* HfAg (P4/nmm): PBEsol computed bandgap energy 0.00 eV
* CaSiH (Cmcm): r²SCAN E$_f$ -0.48 eV atom⁻¹